Computed values

GdOs2GeSi (I4mm) by r2SCAN -> average interband dielectric loss factor ε″ over the 800–2500 nm band 21
PdCu2Au (Pmmn, #59) by r2SCAN -> average interband dielectric loss factor ε″ over the 800–2500 nm band 18
SrNi2Sn (R-3m, #166) by r2SCAN -> average interband dielectric loss factor ε″ over the 800–2500 nm band 7.4
La2Cu3AuAs4 (P-4m2) by r2SCAN -> average interband dielectric loss factor ε″ over the 800–2500 nm band 20
Tm2Pt (Pnma, #62) by r2SCAN -> average interband dielectric loss factor ε″ over the 800–2500 nm band 29
V2MoCr (R-3m, #166) by r2SCAN -> average interband dielectric loss factor ε″ over the 800–2500 nm band 50
La2Ru2Ga3 (P-1, #2) by r2SCAN -> average interband dielectric loss factor ε″ over the 800–2500 nm band 38
Sr3Au2Sb2 (C2/m, #12) by r2SCAN+rVV10 -> average interband dielectric loss factor ε″ over the 800–2500 nm band 9.1
La3Au2Ge4 (C2/m, #12) by r2SCAN -> average interband dielectric loss factor ε″ over the 800–2500 nm band 26
YScZn2Sn2 (P63/mmc, #194) by r2SCAN -> average interband dielectric loss factor ε″ over the 800–2500 nm band 24
Hf3Zr3CuSb2 (P-62m, #189) by r2SCAN -> average interband dielectric loss factor ε″ over the 800–2500 nm band 30
YRh6Sb4 (P-6m2) by r2SCAN -> average interband dielectric loss factor ε″ over the 800–2500 nm band 24
LaTc2C2 (Fddd) by r2SCAN -> average interband dielectric loss factor ε″ over the 800–2500 nm band 29
Zr12ZnAl3 (P4/mmm, #123) by r2SCAN -> average interband dielectric loss factor ε″ over the 800–2500 nm band 51
NiRh4CuIn2 (P4/mmm, #123) by r2SCAN -> average interband dielectric loss factor ε″ over the 800–2500 nm band 39
LaCoPN (P4/nmm) by r2SCAN -> average interband dielectric loss factor ε″ over the 800–2500 nm band 5.1
TiRuRhPt (Pmmm, #47) by r2SCAN -> average interband dielectric loss factor ε″ over the 800–2500 nm band 35
La3Al2Si4 (C2/m, #12) by r2SCAN -> average interband dielectric loss factor ε″ over the 800–2500 nm band 35
HfPSe (P4/nmm) by r2SCAN+rVV10 -> average interband dielectric loss factor ε″ over the 800–2500 nm band 8.6
BaZr2S4 (Cmcm) by r2SCAN -> average interband dielectric loss factor ε″ over the 800–2500 nm band 8.2
Ca2Ir12P7 (P-3, #147) by r2SCAN -> average interband dielectric loss factor ε″ over the 800–2500 nm band 24
La4RuIr2 (C2/m, #12) by r2SCAN -> average interband dielectric loss factor ε″ over the 800–2500 nm band 29
ScPd5Au2 (Pbam, #55) by r2SCAN -> average interband dielectric loss factor ε″ over the 800–2500 nm band 46
Ba2Pd6P3 (P-62m) by r2SCAN -> average interband dielectric loss factor ε″ over the 800–2500 nm band 26